Calculated properties

| crystal | symmetry | case | method | remark | result |
|---|---|---|---|---|---|
| a-HfO₂ with an OH site density of 6.7 sites/nm² | - | (cyclopentadienyl)tris(dimethylamido)hafnium adsorbed on a full inhibitor layer of HCOOH (bound by HCOOH + OH* → CHO2* + H2O; 6.7 per nm²), less one molecule per cell,, A = 1.19 nm², P = 10 Pa | transition-state theory on ωB97M-V//r2SCAN+rVV10 | not checked against measurements; one patch of a glass that a learned potential made; with estimated vibrations | log10 of the equilibrium fractional coverage by the intact molecule at 250 °C, ignoring reactions -4.7 |
| am-Ga₂O₃ | - | Ga atom (bonded to 4 O at 1.86 to 1.90 Å) (the lower in coupling of 2 such), quenched structure 3, no defects | DFT-r2SCAN | such values missed their lab check; a learned potential made the glass; the sign means little, as η is near 1 | C_Q (e²qQ/h) of ⁷¹Ga -17.0 MHz; ηQ 0.95 |
| bare W(100) slab | - | one impact of a neutral 15 eV He atom, incidence along the surface normal, impact parameter 0.77 Å with respect to first-layer W and 1.23 Å with respect to W at 1.5 Å depth, surface temperature 0 K, depth counted downward from the top host atom | r2SCAN molecular dynamics | one trajectory, not a mean | projectile kinetic energy Ek at time 16.9 fs 11.79 eV; projectile kinetic energy Ek at time 22.3 fs 10.31 eV; projectile kinetic energy Ek at time 28 fs 13.75 eV; projectile kinetic energy Ek at time 30.5 fs 13.99 eV; projectile kinetic energy Ek at time 35.5 fs 14.12 eV |
| amorphous multicomponent oxide with In, Ga and Zn cations in a mole ratio of 1:3:2 | - | O atom (bonded to 2 Ga and 1 Zn; 3.80 Å from the defect) at interstitial H (charge -1; as a hydroxyl; nearest metals Ga at 2.3 Å, Zn at 2.6 Å, Ga at 2.7 Å, Zn at 2.9 Å and Zn at 3.3 Å) | HSE06 on r2SCAN geometries | such values missed their lab check; a learned potential made the glass; metals trap two of the electrons, and in HSE06 such forms are almost never as stable as charge +1 | ¹⁷O C_Q 4.74 MHz |
| amorphous InGaZnO₄ generated with a cooling rate of 270 K/ps | - | In atom (bonded to 6 O; 3.92 Å from the defect) at interstitial H (charge -1; as a hydroxyl; nearest metals Zn at 2.2 Å, Zn at 2.3 Å, In at 2.5 Å, In at 2.6 Å and In at 2.7 Å) | HSE06 on r2SCAN geometries | such values missed their lab check, which had only other elements; a learned potential made the glass; metals trap two of the electrons, and in HSE06 such forms are almost never as stable as charge +1; includes a lasting rearrangement of the glass | quadrupole coupling constant C_Q of ¹¹⁵In -184 MHz |
| SnO₂ in non-crystalline form | - | reaction Sn-O + HF → Sn-F + H-O of one molecule with one Sn-O bond, min. found across such bonds | r2SCAN on r2SCAN+rVV10 geometries | the same calculation in r2SCAN+rVV10 missed its lab check on reaction energies; a learned potential made the glass; the search is unsure in glasses with a metal; the attacked bond doesn't fully break | energy of reaction from the separated gas molecule and glass, negative when energetically favored -1.65 eV |
| interstitial O in amorphous In-Ga-Zn oxide (In:Ga:Zn = 10:1:1) | - | at a site where it rests at charge 0 as a peroxide ion, with O bonded to Ga at 1.86 Å, In at 2.40 Å, and O bonded to Zn at 2.19 Å, In at 2.20 Å, In at 2.22 Å | DFT-HSE06 | a learned potential made the glass; not checked against measurements, and a related check on crystals missed; a single hole may be bound too weakly; one site in one model | effective two-electron correlation energy (U_eff) 0.33 eV |
| wurtzite Al₀.₆₇Sc₀.₃₃N doped with 8.33% B on the cation sites | - | zero external stress, single Al₂₈Sc₁₆B₄N₄₈ SQS cell, lowest-lying free (unconstrained) switching path found, 48-f.u. cell | r2SCAN+rVV10 | not checked against measurements | energy barrier to polarisation reversal, ΔEb 52.1 meV per formula unit |
| am-In₂O₃ | - | In atom (neighbours O at 2.11, 2.12, 2.17, 2.20, 2.25 and 2.54 Å; nearest metal In at 3.21 Å; 2.58 Å from the defect) at interstitial H (charge +1; as a hydroxyl; nearest metals In at 2.6 Å, In at 2.6 Å, In at 2.6 Å, In at 3.1 Å and In at 3.5 Å) | LAK ΔSCF on r2SCAN geometries | not checked against measurements; a learned potential made the glass; without the cell's charged background, about 0.2 eV higher per unit of positive charge | XPS chemical shift ΔEb of the In 3d level relative to its mean in the defect-free film 0.35 eV |
| zinc-blende indium antimonide | - | sodium substituting for indium | DFT-HSE06 | a further charge may be stable; this method missed its lab check | max. stable charge state q 0.00 e |
| the aqueous cleavage of the Si-O bond of Si(OSiH3)2(NH2)-OSiH3 (a cluster model of silicon oxynitride) by acid hydrolysis with H3O⁺ | - | 3 further explicit waters, etchant at 1 mol/L, associative path | r2SCAN-D4/SMD//B3LYP-D4 | this method missed its lab check | free energy of activation ΔG_act (25 °C, max. rise from reactants or any prior minimum) 26.3 kJ mol⁻¹; log10 of the pseudo-first-order Eyring rate constant per bond in s⁻¹ at 25 °C and 1 mol/L etchant 8.2 |
| titanium trialuminide | No. 139 | O bound to the Al vacancy, lowest in energy of the symmetry-distinct Al sites, O coordination: 2 Al + 2 Ti | r2SCAN+rVV10 on rescaled r2SCAN geometries | not checked against measurements | interstitial O–vacancy binding energy without zero-point correction (positive = attractive) 1.36 eV; energy released when the vacancy captures an interstitial O atom (positive if exothermic, with r²SCAN zero-point correction) 1.36 eV |
| an O vacancy in amorphous In-Ga-Zn oxide (In:Ga:Zn = 1:3:6) | - | mean over sites, Fermi level at the conduction band minimum, against ½O2 | DFT-r2SCAN | a learned potential made the glass; not checked against measurements | formation energy at charge +2 3.55 eV |
| perovskite (SrTiO₃)_4 containing 1 substitutional Hf at Ti positions | - | (001) epilayer with +2% biaxial strain, sp. gr. P1 | r2SCAN+rVV10 | not checked against measurements; for one orientation of the dopants | largest oxygen shift from the ideal position 0.28 angstrom |
| β-Si3N4 | P63/m | Al on Si's site next to interstitial H, charge -1, spin 1/2, about Cs symmetry, nucleus: Al with 4 N at 1.83 to 1.84 Å, part of the defect, 2.59 Å from the atom with the most spin | PBEsol on HSE06 geometries | this charge is never the stable one | ²⁷Al quadrupolar coupling constant 2.63 MHz; net spin within the atom's Voronoi cell 0.000 electrons |
| indium zinc oxide (amorphous, 1 In per 2 Zn) | - | Zn atom (bonded to 4 O; 3.77 Å from the defect) at an O vacancy holding one H (charge -1; as H on metal; the missing O was bonded to 1 In and 2 Zn; nearest metals Zn at 1.8 Å, Zn at 2.0 Å, In at 2.2 Å, In at 3.2 Å and Zn at 3.3 Å) | LAK on r2SCAN geometries | such values missed their lab check; a learned potential made the glass; it may ionize in a larger cell; metals trap two of the electrons, and in HSE06 such forms are almost never as stable as charge +1 | ⁶⁷Zn quadrupolar coupling constant C_Q 18.5 MHz |